DFT results

1. Sr2ZrGeO6 in Fm-3m: PBE0 calculated band gap 6.74 eV
2. SrIn2P2 in P63/mmc: r2SCAN energy of formation -0.79 eV/atom
3. Pt2Ga2Al in P3m1: G0W0@r2SCAN lifetime of electrons at 2 eV by G0W0 17.6 fs, inelastic mean free path of electrons at 2 eV by G0W0 13.1 nm, inelastic mean free path of electrons at 5 eV by G0W0 3.3 nm, lifetime of holes at 2 eV by G0W0 15.1 fs, inelastic mean free path of holes at 2 eV by G0W0 9.1 nm
4. TlNbI3Br2Cl in P1, wavelength: 2090: crystal optics for second-harmonic generation (r2SCAN+rVV10's bands, shifted to HSE06's gap) walk-off of the best phase-matched direction at 2090 nm 10.3 degrees, birefringence at 2090 nm 0.362, shortest phase-matched harmonic 873 nm
5. LiVRuSi in F-43m: r2SCAN density 6.30 g/cm³, energy above competing phases 9 meV/atom, cohesive energy 4.84 eV/atom
6. MgGa3ZrN5 in R3m: DD-RSH-CAM with spin-orbit coupling calculated band gap 3.17 eV
7. Sb2TeSe2 in Pnma, temperature: 600, carriers: electrons, doping: 19: AMSET, without screening, in r2SCAN with spin-orbit coupling mobility of electrons at 600 K by AMSET 15 cm²/(V s), Seebeck coefficient with 10¹⁹ electrons per cm³ at 600 K by AMSET -416 μV/K, peak power factor with electrons at 600 K by AMSET 11.9 μW/(cm K²)
8. BaHfN2 in P4/nmm: r2SCAN electronic permittivity by r2SCAN 6.49
9. ordered W0.5Mo0.5Te2 in Pmma, temperature: 300: Boltzmann equation in r2SCAN+rVV10 mean lattice thermal conductivity at 300 K by the Boltzmann equation in r2SCAN 16.20 W/(m K), lattice thermal conductivity in its worst direction at 300 K by the Boltzmann equation in r2SCAN 2.53 W/(m K), ratio of the best direction's lattice thermal conductivity to the worst's at 300 K by the Boltzmann equation in r2SCAN 9.52, mean width of the phonons, as a share of their frequency, at 300 K by the Boltzmann equation in r2SCAN 0.34 %, share of the lattice thermal conductivity that is tunnelling between modes at 300 K by the Boltzmann equation in r2SCAN 0.25 %
10. YNi2CuZn2 in Cmmm: PBEsol density 7.70 g/cm³, energy above competing phases -4 meV/atom, states at Fermi level 0.50 per eV per atom
11. Hf4SbN4Br2 in R-3m, gap: HSE06, wavelength: 248, period: 100, width: 30, height: 150: Meep, on r2SCAN+rVV10 wire-grid extinction ratio at 248 nm 42.8 dB, wire-grid transmittance at 248 nm 42 %
12. Li4RuGa2 in R-3m: r2SCAN calculated band gap 0.00 eV